Calculated properties

orthorhombic ZnCdHgSe3 (Imm2, #44) | HSE06 | calculated band gap: 1.09 eV
orthorhombic C6H6N2O2 (Pna21, #33), under an applied pressure of 2 GPa | DSH | calculated band gap: 5.33 eV
Mn5In (Cmmm), -2% uniaxial strain along [010] | PBEsol+DMFT | calculated band gap: 0.00 eV
orthorhombic ordered Zr0.75Hf0.25O2 (Pmm2, #25) | HSE06 | calculated band gap: 5.82 eV
monoclinic ZnCdMg3SeTe4 (Cm, #8) | HSE06 | calculated band gap: 2.20 eV
Ag2InGaSeTe3 (Cm), Cm order with 67% unlike pairs | HSE06 | calculated band gap: 0.56 eV
CuAu-type InCuS2, uniaxial strain ∥ [110]: -1% | HSE06 | calculated band gap: 1.24 eV; vs lab value: unstrained InCuS2 (chalcopyrite, I-42d): band gap 1.43 eV
triclinic C8H6O4S2W (P-1, #2) | r2SCAN+rVV10 | calculated band gap: 2.08 eV
triclinic C12H4I4O2S4 (P-1, #2), +0.5% (100) biaxial strain | LDA | calculated band gap: 0.00 eV
tetragonal Ag4SrSb4 (I4/m, #87) | GAM | calculated band gap: 0.00 eV
tetragonal AgNiPd6 (P4/mmm, #123) | vdW-DF2 | calculated band gap: 0.00 eV
trigonal V2W2Se3Te5 (P3m1, #156) | rev-vdW-DF2 | calculated band gap: 0.00 eV